First-principles data

individual W atom on the (110) surface of Ta
functional: GGA-PBEsol
remark: the same calculation in r2SCAN+rVV10 missed its lab check on metal adatoms
adsorption energy from the free atom (negative if bound): -7.301 eV

Ru(C₂H₅)(CO)₂* dissociation into Ru(CO)₂* and C₂H₅* on Ru(101̄1)
functional: harmonic transition-state theory on r2SCAN+rVV10//rev-vdW-DF2
remark: the same calculation in rev-vdW-DF2 missed its lab check on barriers; the barrier may be far too high, as the path may not begin at the reactant's lowest pose
log10 of the forward rate constant in s⁻¹ (200 °C): 7.5
log10 of the forward rate constant in s⁻¹ (300 °C): 8.5
log10 of the forward rate constant in s⁻¹ (400 °C): 9.3
log10 of the backward rate constant in s⁻¹ (300 °C, per site at unit coverages): 5.5

Al3Sc (Pm-3m), interstitial O, under 1 bar of O2, if no compound forms
functional: PBEsol on rescaled r2SCAN geometries
remark: not checked against measurements; beyond the dilute limit, so only a formal value
log10 of the solubility in O atoms per host atom (100 °C): 34.3
log10 of the solubility in O atoms per host atom (400 °C): 17.0
log10 of the solubility in O atoms per host atom (800 °C): 9.1

BCl₃ on clean Rh(111), coverage 1.01 per nm², reacted: split into BCl2 (on Rh) and Cl (on Rh), 1 B-Cl bond opened
functional: vdW-DF2
remark: the same calculation in r2SCAN+rVV10 missed its lab check; other products may be lower
reactive adsorption energy from the gas (negative if exothermic): -1.21 eV

H + Rh system (two neutral atoms in free space), lowest-energy state found, ratio of the interatomic potential to the unscreened nuclear repulsion
functional: scalar-relativistic r2SCAN
remark: not checked against measurements
screening function (0.05 Å apart): 0.656
screening function (0.07 Å apart): 0.574
screening function (0.1 Å apart): 0.479
screening function (0.125 Å apart): 0.414
screening function (0.15 Å apart): 0.360
screening function (0.2 Å apart): 0.281

W(110) (clean surface), reaction [C4H4N]* + Mo(CO)6 → [C4H4N]Mo(CO)5* + CO at a full inhibitor layer of pyrrole (bound by pyrrole → C4H4N* + ½ H2; 4.7 per nm²), less one molecule per cell,, surface cell area 1.48 nm², p = 10 Pa
functional: transition-state theory on r2SCAN+rVV10
remark: not checked against measurements; from a constrained structure, not a true saddle; the final products' energy is unknown; with estimated vibrations
log10 of the net rate per site in s⁻¹, ignoring competing reactions (150 °C): -33.6
log10 of the net rate per site in s⁻¹, ignoring competing reactions (250 °C): -27.7
log10 of the net rate per site in s⁻¹, ignoring competing reactions (350 °C): -23.6

MoO(OH)I₂* + H* -> MoOI₂* + H₂O* on Mo (111)
functional: rev-vdW-DF2
remark: this method puts whole depositions too far uphill; a bond is so stretched that an adsorbate may be little more than its pieces
reaction energy (each species adsorbed separately): 1.17 eV

amorphous indium gallium oxide (1:2 In:Ga) with one O replaced by F, EF at the CBM, chemical potentials referenced to ½F₂ and ½O₂
functional: HSE06 (relaxed in HSE06)
remark: a learned potential made the glass; not checked against measurements; some sites trap no further electrons
standard deviation over sites of the formation energy (charge +1): 0.35 eV

β-Si₃N₄, substitutional platinum impurity at the silicon site (PtSi), charge -3, spin 1/2, about C1 symmetry, nucleus: N with 2 Si at 1.66 to 1.67 Å and 1 Pt at 2.16 Å, 2.16 Å from the atom with the most spin
functional: r2SCAN on HSE06 geometries
quadrupole coupling eQVzz/h of ¹⁴N: -2.53 MHz
net spin on the atom (in its Voronoi cell): 0.192 electrons

InGaZnO₄ with an amorphous structure, O atom (neighbours Zn at 1.88 Å (which has 3 O), Zn at 1.98 Å (4 O), Zn at 2.05 Å (4 O), Zn at 2.12 Å (4 O); 2.34 Å from the defect) at an O vacancy (charge +2; the missing O was bonded to 2 In and 2 Zn; nearest metals Zn at 2.2 Å, In at 2.3 Å, In at 2.4 Å, Zn at 2.5 Å and Zn at 3.4 Å)
functional: HSE06 on r2SCAN geometries
remark: such values missed their lab check; a learned potential made the glass
quadrupole coupling C_Q of ¹⁷O: 2.11 MHz
field-gradient asymmetry η: 0.69

α-SiO₂(0001) (quartz) with 9.7 geminal Si–OH groups per nm², surface Si atom (bonded to 4 O; 2.8 Å below the surface's top heavy atom; one of 7 alike)
functional: r2SCAN+rVV10
shortest bond length Si-O: 1.61 Å
longest bond length Si-O: 1.62 Å

YPd₂Ga (Pnma, orthorhombic), structure relaxed with r2SCAN, axes chosen so that a > b > c
functional: r²SCAN
product ρλ of resistivity and mean free path (constant mean free path, along a): 21.4 ×10⁻¹⁶ Ω m²
product ρλ of resistivity and mean free path (constant mean free path, along b): 11.2 ×10⁻¹⁶ Ω m²
product ρλ of resistivity and mean free path (constant mean free path, along c): 22.3 ×10⁻¹⁶ Ω m²
product ρλ of resistivity and mean free path (constant mean free path, from the conductivity's mean over directions): 16.6 ×10⁻¹⁶ Ω m²

clean RuAl(110), surface Ru atom (bonded to 6 Al and 4 Ru, and to 2 C of the adsorbate; 0.2 Å above the adsorbate-free surface's top heavy atom; one of 2 alike) beside intact adsorbed pyridine, adsorbate coverage of 1.00 per nm²
functional: RPBE ΔSCF on r2SCAN+rVV10 geometries
remark: its lab check passed, but had no case like this; its calibration, in a metal, may not carry over
core-level Ru 3d5/2 binding energy (from the Fermi level, calibrated to one measured line): 278.95 eV

the gas-phase dissociative ionization e⁻ + AlH(NH2) → Al(NH2)⁺ + H + 2 e⁻
functional: r2SCAN-D4//ωB97X-D3(BJ)
remark: not checked against measurements
thermochemical threshold energy at 0 K: 10.19 eV

reaction HONO(g) + e⁻ → N(OH)(g) + O⁻(g), parent molecule: nitrous acid
functional: CCSD(T)//ωB97X-D3(BJ)
remark: not checked against measurements
thermochemical threshold energy at 0 K: 4.05 eV

BP (F-43m), Lomer edge dislocation, Burgers vector 1/2⟨110⟩, line along ⟨110⟩, glide plane (001), core structure: 5/7 ring, dipole array with cores 15 Å apart
functional: r²SCAN
remark: not checked against measurements; the crystal between the cell's cores is strongly sheared
shortest B-P bond (at the B core): 1.86 Å
longest B-P bond (at the B core): 2.20 Å
B-B bond length (at the B core): 1.80 Å

clean (2×1)-reconstructed Si₀.₇₅Ge₀.₂₅(001) under −1.0% epitaxial strain, matched to Si, reaction BH3(g) → BH2* + H* (dissociative adsorption) at the two atoms of one dimer (bare Si and bare Si), 2.36 nm² surface cell
functional: r2SCAN+rVV10
remark: this method missed its lab check on barriers; one random arrangement of the alloy
activation barrier (from the adsorbed state): 0.09 eV
transition-state energy (relative to the separated reactants): -2.07 eV
reverse barrier: 0.03 eV

La on the Zn site at the 180° domain boundary on the (213̄0) plane in wurtzite ZnO, IDB* wall with one kink per 2.5 unit cells, moving by kink propagation, q = +1, wall area per defect 89 Å²
functional: PBEsol on r2SCAN+rVV10 geometries
remark: not checked against measurements; uncorrected for its images' field, which can attract the wall
barrier for the wall to step through the defect (easier direction): 0.238 eV
barrier for the wall to step through the defect (harder direction): 0.247 eV
highest overall climb for the wall to pass the defect (easier direction): 0.588 eV
highest overall climb for the wall to pass the defect (harder direction): 0.617 eV

bixbyite In₂O₃, substitutional rhodium impurity at the indium site (RhIn), S₆ site of the In sublattice, no net charge, 1x10^20 defects per cm^3
functional: r2SCAN + T-matrix and Boltzmann transport
remark: this method missed its lab check
lattice thermal conductivity at 200 K: 22.1 W/(m K)
lattice thermal conductivity at 400 K: 9.42 W/(m K)
lattice thermal conductivity at 600 K: 6.24 W/(m K)

diamond cubic Si (Fd3̄m, cubic), oxygen–carbon defect pair (Oᵢ–Cᵢ), q = +1, S = 1/2, approximate Cs symmetry
functional: PBEsol on HSE06 geometries
remark: sensitive to the k-mesh
net spin on all the C atoms: 0.21 electrons
net spin on all the O atoms: 0.00 electrons
net spin on all the Si atoms: 0.78 electrons

Ge(111), with one Cl on each top Ge atom, etch step (*Ge)3GeCl + HF(g) → (*Ge)2GeClF + *GeH (HF breaking the Ge-Ge back bond), 1.25 nm² cell
functional: transition-state theory on HSE06-D3(BJ)//r2SCAN+rVV10 with a ωB97M-V cluster correction
remark: r2SCAN+rVV10 missed its lab check on barriers
log10 of the rate of crossing the barrier in s⁻¹ (from the gas at 1 Torr, per free site, 25 °C): -37.5
log10 of the rate of crossing the barrier in s⁻¹ (from the gas at 1 Torr, per free site, 250 °C): -20.4
log10 of the rate of crossing the barrier in s⁻¹ (from the gas at 1 Torr, per free site, 600 °C): -11.1
log10 of the rate constant of crossing the barrier in s⁻¹ (from the adsorbed state, 25 °C): -30.8

gas-phase dissociative ionization e⁻ + GeH(OMe)2 → Ge(OMe)2 + H⁺ + 2 e⁻
functional: B2GP-PLYP-D3(BJ)//ωB97X-D3(BJ)
remark: not checked against measurements
thermochemical threshold energy at 0 K: 14.60 eV

m-HfO₂, arsenic hopping between interstitial positions, path: the lowest for long-range travel within one plane, charge -1
functional: r²SCAN
remark: a rival form or path lies close; it may have changed its form; not checked against measurements
migration barrier at -2% biaxial strain in the (001) plane: 1.903 eV

amorphous Ga-Zn oxide (Ga:Zn = 1:1), Zn atom (with a share of the trapped electrons; neighbours O at 1.99, 2.02 and 2.02 Å; nearest metal Ga at 2.62 Å; 1.97 Å from the defect) at an O vacancy holding one H (charge -1; as H on metal; the missing O was bonded to 1 Ga and 3 Zn; nearest metals Ga at 1.5 Å, Zn at 1.7 Å, Zn at 1.8 Å, Zn at 2.0 Å and Ga at 3.3 Å)
functional: LAK on r2SCAN geometries
remark: such values missed their lab check; a learned potential made the glass; metals trap two of the electrons, and in HSE06 such forms are almost never as stable as charge +1
quadrupole coupling C_Q of ⁶⁷Zn: 21.0 MHz
field-gradient asymmetry η: 0.46